[r²SCAN] Hf1 N2 Sr1 (space group #129), at 20 GPa: volume = 14.6 Å³ per atom
[r2SCAN+D3(BJ)] In2 S1 Se2 (space group #164), +2% biaxial strain in the (0001) plane: calculated band gap = 0.45 eV
[MACE-MPA-0 (machine-learned potential)] Mn2 S1 Te1 (space group #8) (remark: doubtful: it relaxed to a cell whose proportions differ from the given one's by over 8%): formation enthalpy = -0.30 eV per atom
[PBEsol] tetragonal LiH2N, +0.75% shear strain between [001] and [110]: energy difference ΔE with respect to the unstrained lattice = 0.020 meV/atom, shearing stress = 0.110 GPa
[LDA] Mo2 Se1 Te3 (space group #156), +2.4% biaxial strain in the (0001) plane (remark: doubtful: the gap is so narrow that the bands may be inverted): effective mass of electrons = 0.78 mₑ
[PBEsol] CO2 (space group P3221), at 5 GPa: a-axis lattice constant = 3.989 angstrom, lattice parameter c = 4.569 angstrom, ρ = 3.482 g cm⁻³, nearest-neighbor distance averaged over all atoms = 1.388 angstrom, shortest C–neighbor distance in the first coordination shell = 1.388 angstrom, longest C–neighbour distance in the first coordination sphere = 1.394 angstrom [lab value: CO2 (cubic, Pa-3) at ambient pressure: density = 1.56 g/cm³ (194 K)]
[PBE0@PBE] Na6 O8 Sn1 W1 (space group #3): calculated minimum vertical band gap = 5.227 eV
[MACE-MPA-0 (machine-learned potential)] Mo7 Nb1 (space group #12): min. optical phonon freq. at Γ (imag. as negative) = 154.9 1/cm
[rigid-ion Morse (force field)] Co3 Mg1 O4 (space group #156): volume = 12.0 Å³ per atom
[HSE06@PBE] Al6Se5S, sheet: calculated minimum vertical band gap = 2.721 eV
[PBE] In (space group #221): D(EF) = 0.564 states/eV per atom, c11 = 72.40 GPa, c12 = 13.66 GPa, c44 = -5.58 GPa
[PBE] Al1 Ga1 In2 O6 (space group #187), -1.5% biaxial strain in the (0001) plane (remark: doubtful): mh* (harmonic average over directions) = 2.173 mₑ
[RPBE] Cr1 Ta1 Te4, isolated sheet: magnetic moment per atom = 0.45 Bohr magnetons per atom
[PBE] Hf1 N2 Zr1 (space group #123): N(E) within ~0.2 eV of EF = 0.309 states/eV per atom, Fermi-surface average of vF = 10.08 10⁵ m/s
[BLYP] LiCdF3 (space group Pm-3m): incompressibility = 51 GPa
[PBEsol] Sn6SSe2Te3 (space group C2/m), +2% biaxial strain in the (001) plane, other dimensions held: nearest-neighbor distance averaged over all atoms = 3.015 angstrom, shortest Se–neighbor distance in the first coordination shell = 3.019 angstrom, longest Se–neighbour distance in the first coordination sphere = 3.025 angstrom
[PBE] Cu2 Ga1 In1 O4 (space group #51), +1.5% uniaxial strain along [001]: effective mass of electrons = 0.45 mₑ
[r²SCAN] Ca1 Hg2 P2 (space group #139), on the lattice of CaHg2As2: N(E) within ~0.2 eV of EF = 0.417 states/eV per atom
[rigid-ion Morse (force field)] Li2 Mg1 O4 Zr1 (space group #119), +1.6% uniaxial strain along [001], other dimensions held: min. optical phonon freq. at Γ (imag. as negative) = -149.4 1/cm
[LDA] AlGaS3 (space group R32): min. optical phonon freq. at Γ (imag. as negative) = 100.1 1/cm
[LDA] Fe2Co4InAl (space group R-3m), +2.4% biaxial strain in the (0001) plane: magnetic moment per atom = 1.28 Bohr magnetons per atom
[PBE] Cu6TeSe5 (space group P3m1), -1% biaxial strain in the (0001) plane: volume = 20.8 Å³ per atom
[LDA] PbS (space group Cmcm): formation enthalpy = -0.59 eV per atom [lab value: PbS (galena, Fm-3m): formation enthalpy = -98.3 kJ/mol (298.15 K)]
[LDA] O8 Si3 Sn1 (space group #156): effective mass of electrons = 0.78 mₑ
[PBE] S2 Sc1 Ta1 (space group #187): volume = 20.1 Å³ per atom
[PBE] LuAlP2 (space group P3m1): calculated band gap = 1.60 eV
[PBEsol] Mg2TiSiO6 (space group R3), +2.4% uniaxial strain along [11-20] (remark: doubtful): mh* (harmonic average over directions) = 2.886 mₑ
[PBE] As1 Bi1 Ga1 In1 (space group #25), +2.4% biaxial strain in the (100) plane: longest As–neighbour distance in the first coordination sphere = 2.745 angstrom, perpendicular strain ε⊥ along the (100) normal = -2.257 %
[r²SCAN] Ag5 Cu1 Sn2 (space group #25), -1% biaxial strain in the (010) plane: N(E) within ~0.2 eV of EF = 0.267 states/eV per atom
[LDA] Hf1 O4 W1 (space group #14): shortest Hf–neighbor distance in the first coordination shell = 2.035 angstrom, longest Hf–neighbour distance in the first coordination sphere = 2.125 angstrom
[GFN1-xTB (tight binding)] wurtzite SiGe (space group #186): incompressibility = 76 GPa
[SevenNet-l3i5 (machine-learned potential)] alpha-TiO (space group C2/m), +2% biaxial strain in the (001) plane, other dimensions held: energy difference ΔE with respect to the unstrained lattice = 9.101 meV/atom, direction-averaged in-plane stress σip (positive for tension) = 6.610 GPa